Simulation summary

Compound & Case & Method & Remark & Quadrupole coupling C_Q of ¹¹⁵In [MHz] \\
\hline
low-density amorphous InGaZnO$_4$ (5.24 g/cm³) & In atom (bonded to 6 O; 2.63 Å from the defect) at interstitial H (charge +1; as a hydroxyl; nearest metals In at 2.4 Å, In at 2.6 Å, Ga at 2.9 Å, Ga at 3.0 Å and Zn at 3.2 Å) & HSE06 on r²SCAN geometries & such values missed their lab check, which had only other elements; a learned potential made the glass & -260 \\